Calculated properties

- Cd₃Ga₂Te₆ (100) surface [C2, No. 5]: DFT-r2SCAN surface energy σ 0.31 J/m^2
- CaSTeZn (11-23) surface [R3m, No. 160]: DFT-r2SCAN surface energy σ 0.50 J/m^2
- IrNiScSi₃ (114) surface [I4/mmm, No. 139], NM calculation: DFT-r2SCAN surface energy σ 1.66 J/m^2
- PdSnSe [P213], (210) surface: DFT-r2SCAN surface energy σ 0.74 J/m^2
- AsIn₃Se₃ (31-42) surface [R3m, No. 160]: r2SCAN+rVV10 surface energy σ 0.35 J/m^2
- FLaTe (21-30) surface [P6₃/mmc, No. 194]: DFT-r2SCAN surface energy σ 0.59 J/m^2
- ZrCuSiAs-type AsLaOZn (103) surface [P4/nmm, No. 129]: DFT-r2SCAN (remark: may be polar) surface energy σ 0.88 J/m^2
- CuAu-ordered AlAs₂In (100) surface [P-4m2, No. 115]: r2SCAN+rVV10 surface energy σ 0.83 J/m^2
- PbTe₂ (001) surface [I4/mcm, No. 140]: r2SCAN+rVV10 surface energy σ 0.40 J/m^2
- Al₂GaTi (212) surface [P4/mmm, No. 123]: DFT-r2SCAN surface energy σ 1.20 J/m^2
- LiMg3Ga3 [C2/m], (001) surface: DFT-r2SCAN surface energy σ 0.60 J/m^2
- CaO₆PbZr₂ (111) surface [Pmc2₁, No. 26]: DFT-r2SCAN surface energy σ 1.25 J/m^2